DFT results

crystal  symmetry  functional  remark  conduction-band effective mass [m₀]
InBaAs  P3m1, #156  LDA  -  0.46
SrV2PdO8  P-3  TASK  doubtful  3.16
Rb2SO2F4  I4/mmm, #139  r²SCAN+D3(BJ)  -  0.80
ZrHfMg2N4  P2/m, #10  r2SCAN  doubtful  0.37